Task: estimate the rev-vdW-DF2 result for rhombohedral BePbSTe [#160].
Answer: lattice constant a 3.413 Å, lattice parameter c 27.49 Å, theoretical density 6.751 g/cm³, average nearest-neighbour interatomic distance 2.373 Å, shortest center-to-vertex distance in the Pb coordination polyhedron 2.822 Å and maximum distance from Pb to its first-shell neighbors 2.822 Å

Q: What does r2SCAN meta-GGA give for tetragonal Ba2TiSnO6 [#123] (+2% isotropic strain within the (001) plane)?
A: The lattice constant a is 4.156 Å, the lattice parameter c is 8.012 Å, the theoretical density is 6.447 g/cm³, the average nearest-neighbour interatomic distance is 2.187 Å, the shortest center-to-vertex distance in the O coordination polyhedron is 1.932 Å and the maximum distance from O to its first-shell neighbors is 2.078 Å.

Task: estimate the r2SCAN meta-GGA result for orthorhombic Cd2SbTaAs4 [#25].
Answer: lattice constant a 4.241 Å, lattice parameter b 8.910 Å, lattice parameter c 6.006 Å, theoretical density 6.053 g/cm³ and average nearest-neighbour interatomic distance 2.562 Å

Task: estimate the GGA-PBEsol result for orthorhombic TaTi3Si4 [#47] (-0.8% uniaxial deformation along [100]).
Answer: lattice constant a 3.526 Å, lattice parameter b 4.321 Å, lattice parameter c 7.584 Å, theoretical density 6.279 g/cm³, average nearest-neighbour interatomic distance 2.581 Å and shortest center-to-vertex distance in the Ti coordination polyhedron 2.562 Å